Calculated properties

We ran r²SCAN on a hexagonal YCo₃Ni₂(0001) slab in P6/mmm, #191 (slab: large) and found that its DFT-r2SCAN adsorption energy of atomic oxygen is -1.733 eV. When an orthorhombic thallium(I) selenate(103) slab in Pnma, #62 is calculated with r²SCAN, the surface formation energy is 0.2 J/m^2.